{"formula": "Mo on the Ti site at the (011) twin boundary in C54 TiSi₂", "case": "1.13 nm² of boundary area per solute atom, cell axes in order of increasing length a, b, c", "xc": "DFT (r2SCAN)", "remark": "not checked against measurements", "impurity segregation energy at the most favourable site with respect to a substitutional lattice site in bulk TiSi₂ (negative = exothermic) [eV]": 0.06}